tetragonal HfO2 in P42/nmc with Gd at 12.5% and Ce at 6.25% of the cation sites and O vacancies at 3.12% of the O sites for charge neutrality, zero stress, one Hf26Gd4Ce2O62 special quasirandom structure (SQS) / r2SCAN+rVV10 (remark: the tetragonal cell is distorted, and is tetragonal only on average) / effective coordination number of O 3.4 / mean bond length of O 2.157 Å
amorphous SiO2 slab bearing 4.1 OH per square nanometer of surface, band of the bend of CH bonded to two C and Hf (mixed with the C-C stretch of CH bonded to two C and Hf; the highest in wavenumber of 5 such; 2 modes per cell) at the reacting site before the step O-H* + O-Hf(C5H5)(NMe2)2* → (O)2Hf(C5H5)(NMe2)* + HNMe2 (earlier: HfCp(NMe2)3 binds at O-H and loses NMe2 as HNMe2), supercell cross-section 1.5 nm² / rev-vdW-DF2 (remark: such values missed their lab check in r2SCAN+rVV10; one small patch, and a learned potential made the glass) / harmonic wavenumber (intensity-weighted mean) 1426 cm-1
O vacancy close to the o-Hf0.5Zr0.5O2(100)/a-SiO2 heterointerface, 0.7 Å beyond interface 1, inside orthorhombic Hf0.5Zr0.5O2 / HISS (remark: one site in one model; shallow levels aren't counted) / stable charge with the Fermi level at the VBM of orthorhombic Hf0.5Zr0.5O2 2 e / stable charge with the Fermi level at the CBM of orthorhombic Hf0.5Zr0.5O2 0.00 e
aqueous cleavage of the Ge-S bond of Ge(OH)3-SGeH3 (a cluster model of sulfur-passivated germanium) by HF, 3 extra explicit H2O, [etchant] = 1 M, associative pathway / ωB97M-V/C-PCM//B3LYP-D4 (remark: this method missed its lab check; the change with temperature is unreliable; a lower path may exist) / log10 of the Eyring rate per bond in s⁻¹ (80 °C, 1 mol/L of etchant) 0.6
amorphous InGaZnO4 of low density (5.24 g/cm³), O atom (bonded to 1 In and 2 Ga; to 2 In and 2 Ga without the defect; 2.70 Å from the defect) at interstitial H (charge -1; as H on metal; nearest metals In at 1.9 Å, In at 2.1 Å, Ga at 3.1 Å, Ga at 3.1 Å and Zn at 3.4 Å) / r²SCAN (remark: such values missed their lab check; a learned potential made the glass; usually not the lowest form at this charge; the sign means little, as η is near 1) / quadrupole coupling C_Q of ¹⁷O 3.73 MHz / field-gradient asymmetry η 0.95
dissociation of adsorbed SiBr3 into SiBr2* and Br* on Si-terminated NbSi2(10-12) / optB88-vdW//rev-vdW-DF2 (remark: the same calculation in rev-vdW-DF2 missed its lab check; no saddle was found on the path) / energy of the proposed path's top above the adsorbed reactant 0.11 eV
amorphous Si3N4 with 4.3 NH2 and 4.3 NH per nm², reaction [CHO2]* + Hf(NMe2)4 → NMe2* + [CHO2]Hf(NMe2)3 (Hf(NMe2)4 = tetrakis(dimethylamido)hafnium) at a full inhibitor layer of HCOOH (bound by HCOOH + NH2* → CHO2* + NH3; 4.3 per nm²), 1.16 nm² cell, gas at 10 Pa / transition-state theory on HSE06-D3(BJ)//r2SCAN+rVV10 (remark: not checked against measurements; an unconfirmed saddle; its edge-sharing tetrahedra may be unusually reactive; one patch of a glass that a learned potential made; other bonds change too; the slab has a lower form; with estimated vibrations) / log10 of the rate constant of the reaction from the adsorbed state in s⁻¹ (250 °C) 3.0
gaseous MoCp2(NH2)2, name: diamidobis(cyclopentadienyl)molybdenum / r2SCAN-D4//ωB97X-D3(BJ) (remark: not checked against measurements; a ground state's spin is unsure) / adiabatic electron affinity 0.48 eV / anion vertical detachment energy 0.99 eV
C (carbon) [Fd-3m], under [221] uniaxial tensile stress / RPBE (remark: the same calculation in r2SCAN missed its lab check) / ideal tensile strength (first peak of the true stress) 83.5 GPa
CH3C(CH)CHC(CH)CH3 adsorbate on Ru(10-15) / rev-vdW-DF2 (remark: this method missed its lab check) / formation energy (against CH4(g) and H2(g)) 4.44 eV
Hf0.5Zr0.5O2:Y (Pca2₁, 6.25% cation-site substitution, 1.56% of O sites vacant for charge balance), (001) epitaxial film, biaxial strain of -3%, alloy modelled by one Hf15Zr15Y2O63 SQS, spatially uniform switching via a tetragonal structure / r²SCAN (remark: not checked against measurements) / switching barrier 49.2 meV per formula unit / energy of the reversed state relative to the start, with the dopants left in place 19.6 meV per formula unit / spontaneous polarization (half the charge switched along c) 55.8 μC/cm²
amorphous In-Ga-Zn oxide (In:Ga:Zn = 2:3:1), In atom (bonded to 5 O; to 6 O without the defect; 2.30 Å from the defect) at an O vacancy (charge +2; the missing O was bonded to 1 In and 2 Ga; nearest metals Ga at 2.2 Å, In at 2.3 Å, Ga at 2.4 Å, Ga at 3.4 Å and Zn at 3.5 Å) / r²SCAN (remark: not checked against measurements; a learned potential made the glass; without the cell's charged background, about 0.2 eV higher per unit of positive charge; with the core hole its sign may differ) / initial-state In 1s binding-energy shift (relative to its element's mean in the defect-free film) 0.61 eV / initial-state In 1s binding-energy shift (relative to the same atom without the defect) 0.58 eV
dissociative ionization of gaseous FeBr(CO) to FeBr⁺ + CO + 2e⁻ by electron impact / r2SCAN-D4//ωB97X-D3(BJ) (remark: not checked against measurements) / thermochemical threshold energy at 0 K 9.99 eV
wurtzite gallium nitride, vacancy–F complex (v_Ga–F_N), total magnetic moment 1 μB for q = 0 and 0 μB for q = -1 / HISS (remark: from an extrapolated curve; such barriers missed their lab check, and real ones can be far lower) / classical capture barrier from the configuration-coordinate curves (hole capture at charge -1) 0.64 eV
the reactant complex of the gas-phase reaction Mo(CO)5 + HOSiH2OSiH2OH → MoH(OSiH2OSiH2OH)(CO)5, singlet; second reactant: a molecular model of a pair of neighbouring silanols; surface modeled: silica / r2SCAN-D4//ωB97X-D3(BJ) (remark: not checked against measurements) / enthalpy at 298 K relative to the separated reactants -94.4 kJ/mol
AlN(0001) with 3/4 ML NH2 and 1/4 ML NH3 on the top-layer Al atoms, reaction N-H* + Hf(OiPr)4 → N-Hf(OiPr)3* + iPrOH (Hf(OiPr)4 = tetraisopropoxohafnium), simulation cell cross-section 1.00 nm² / ωB97M-V//r2SCAN+rVV10 (remark: r2SCAN+rVV10 missed its lab check on barriers; a lower path may exist; crowded by its periodic images; the polar slab has an unscreened field) / activation barrier (from the adsorbed state) 0.91 eV / transition-state energy (relative to the separated reactants) -0.66 eV
AlH3(N(CH3)3) adsorbed on Al/Sc-terminated Al3Sc(111) precovered with 16.4 Al per nm², cell cross-section 1.16 nm^2 / rev-vdW-DF2 (remark: the surface itself rearranges) / net Bader charge on the adsorbate -0.68 e / work function change on adsorption -1.10 eV / highest harmonic wavenumber of the adsorbate 3051 cm-1
gas-phase ion-pair dissociation e⁻ + TaOF3 → TaF3⁺ + O⁻ + e⁻ / CCSD(T)//ωB97X-D3(BJ) (remark: not checked against measurements) / thermochemical threshold energy at 0 K 14.82 eV
intermediate in the gas-phase reaction RhCl(CO)2 + SiH4 → Rh(SiH3)(CO)2 + HCl, singlet, whose only reacting bonds are the old Rh-Cl and the new Rh-Si, off the path / ωB97X-D3(BJ) / Rh-Cl distance (bond that the reaction breaks) 2.33 Å / Rh-Cl Mayer bond order (bond that the reaction breaks) 0.89 / H-Si distance (bond that the reaction breaks) 1.99 Å / H-Si Mayer bond order (bond that the reaction breaks) 0.22 / Rh-Si distance (bond that the reaction forms) 2.32 Å / Rh-Si Mayer bond order (bond that the reaction forms) 0.93
anatase polymorph of TiO2 with substitution of 2 Ti by Y and 2 O by F in every 8 formula units, most stable configuration found, cell and ions fully relaxed, P-1 symmetry, ideal anatase axes (a ≤ b), single-domain response at fixed strain, T = 0 K / GGA-PBEsol (remark: the same calculation in r2SCAN+rVV10 missed its lab check; the anatase cell is partly reconstructed) / lowest principal static permittivity 23.9 / middle principal static permittivity 39.2 / highest principal static permittivity 64.7
single Rh adatom on Rh(111) with a 3:1 Rh:Au mixed surface layer / GGA-PBEsol (remark: functionals disagree on its spin; the added element's arrangement is assumed) / distance to the nearest Rh atom (at its lowest site) 2.46 Å / height above the clean surface's outermost atom (at its lowest site) 1.68 Å / Bader charge (at its lowest site) 0.05 e / magnitude of its Hirshfeld spin moment (at its lowest site) 0.00 μB
tetragonal polymorph of Hf0.5Zr0.5O2 (P42/nmc) with 6.25% of its cation sites taken by La and 6.25% by P, zero stress, one Hf14Zr14La2P2O64 special quasirandom structure (SQS) / DFT-LDA (remark: not checked against measurements; the tetragonal cell is distorted, and is tetragonal only on average; the cell is held, and may deform if free) / mean optical permittivity 5.17
gas-phase dissociation AlCl(NEt2)⁺ → Al(NEt2)⁺ + Cl / ωB97M-V//ωB97X-D3(BJ) (remark: not checked against measurements) / dissociation energy at 0 K 4.58 eV
tellurobismuthite (bismuth telluride), interstitial Cr / HSE (remark: a lower state may be missing; this method missed its lab check on levels) / emission width at 300 K (hole capture at charge +1) 0.22 eV
silicon oxycarbide (amorphous, 9 at% C, 0 at% H, model formula Si42C10O64), one HCl molecule / PBE0-D3(BJ) on r2SCAN+rVV10 geometries (remark: not checked against measurements; the glass is a bond-switching model; for the intact gas, which may also react with the glass; in some cells the top is approximate, as no saddle converged) / barrier to permeation (highest point of the easiest path through the glass, relative to the free gas, median over 5 cells) 0.63 eV / barrier to diffusion (highest point of the easiest path through the glass, relative to the lowest site, median over 5 cells) 1.12 eV
dissociation of Al(iPr-AMD)(CH3)* into Al(CH3)* and iPr-AMD* on the Al/Co-terminated CoAl(110) surface, iPr-amd: N,N'-diisopropylacetamidinate / rev-vdW-DF2 (remark: this method puts whole depositions too far uphill) / reaction energy (each species adsorbed separately) -0.13 eV
2nd TS of In-N scission in InN wet etching (etchant HF, water solvent, cluster model In(OH)2(H2O)-NH2), 3 further explicit waters, etchant at 1 mol/L, a path on which the metal first binds the new group; at this point: In-N breaks / B3LYP-D4/C-PCM / In-N distance (bond to the leaving group) 3.162 Å / magnitude of the imaginary frequency 113 cm-1
clean W(110) surface, reaction Mo(C6H6)2 → C12H11Mo* + H* (by C-H scission), simulation cell cross-section 1.13 nm² / r2SCAN+rVV10 (remark: crowded by its periodic images) / C-H distance at the transition state (a bond that the reaction breaks) 1.58 Å / lower bound on the transition state's imaginary frequency 973 cm-1 / zero-point correction to the transition-state energy (relative to the separated reactants) -0.41 eV
gaseous CHCl2I, name: dichloroiodomethane / B2GP-PLYP-D3(BJ)//ωB97X-D3(BJ) (remark: not checked against measurements) / vertical electron affinity 0.14 eV / adiabatic electron affinity (the anion is in loosely held pieces) 1.50 eV
non-crystalline Al2O3 layer over a non-crystalline In3GaZn2O8 underlayer, O vacancy (charge 0; 0.1 Å into the amorphous In3GaZn2O8 from the interface; nearest its centre are In at 1.6 Å, Ga at 1.8 Å and Al at 2.1 Å) in a stack / PBEsol on HSE06 geometries (remark: atoms' shifts narrowly missed their lab check; one small model of the interface; not converged with the cell's size) / initial-state In 3d binding-energy shift caused by the defect (one atom 1.6 Å from the defect's centre) 0.34 eV / initial-state Ga 2p binding-energy shift caused by the defect (one atom 1.8 Å from the defect's centre) 0.57 eV / initial-state Al 2p binding-energy shift caused by the defect (one atom 2.1 Å from the defect's centre) 0.62 eV / initial-state O 1s binding-energy shift caused by the defect (one atom 2.5 Å from the defect's centre, the lower in value of 2 sorts there) 0.34 eV / initial-state O 1s binding-energy shift caused by the defect (one atom 2.5 Å from the defect's centre, the higher in value of 2 sorts there) 0.72 eV / initial-state O 1s binding-energy shift caused by the defect (one atom 2.8 Å from the defect's centre) 0.04 eV
RuAl (ruthenium aluminide) [Pm-3m], step (edge ∥ [010]) on the (100) surface (Al termination), one-layer step without reconstruction, taken from a (401) vicinal with 11.9 Å terraces, most stable PBEsol edge at the centre of the chemical potential window, lowest coordination at Al (CN 6), 0.5 more Al per period along the step than bulk and terraces account for / LDA on rescaled PBEsol geometries (remark: the same calculation in r2SCAN+rVV10 missed its lab check) / step formation energy per period (chemical potentials midway between the pure elements' limits) 945 meV / step formation energy per length (chemical potentials midway between the pure elements' limits) 319.3 meV/Å / step formation energy per period (Ru-rich, at pure Ru's chemical potential) 1259 meV / step formation energy per period (Al-rich, at pure Al's chemical potential) 631 meV
(100) surface of HfF4 with one extra HfF4 unit, ligand transfer F* + SiCl2(CH3)2 → Cl* + SiFCl(CH3)2, which hands Cl to the added Hf atom (originally bonded to 6 F), 1.52 nm^2 surface supercell / transition-state theory on rev-vdW-DF2//r2SCAN+rVV10 (remark: r2SCAN+rVV10 missed its lab check on barriers) / log10 of the rate of crossing the barrier in s⁻¹ (from the gas at 1 Torr, per free site, 150 °C) -2.4 / log10 of the rate of crossing the barrier in s⁻¹ (from the gas at 1 Torr, per free site, 250 °C) -2.0 / log10 of the rate of crossing the barrier in s⁻¹ (from the gas at 1 Torr, per free site, 350 °C) -1.7 / log10 of the rate constant of crossing the barrier in s⁻¹ (from the adsorbed state, 150 °C) 4.3 / log10 of the rate constant of crossing the barrier in s⁻¹ (from the adsorbed state, 250 °C) 5.8 / log10 of the rate constant of crossing the barrier in s⁻¹ (from the adsorbed state, 350 °C) 6.8